Simulation summary

the gas-phase dissociation SnHMe⁻ → SnMe + H⁻ by ωB97M-V//ωB97X-D3(BJ) (remark: not checked against measurements) -> 0 K dissociation energy 2.74 eV
reaction ZnClI⁺(g) → ZnI⁺(g) + Cl(g) by ωB97M-V//ωB97X-D3(BJ) (remark: not checked against measurements) -> 0 K dissociation energy 2.70 eV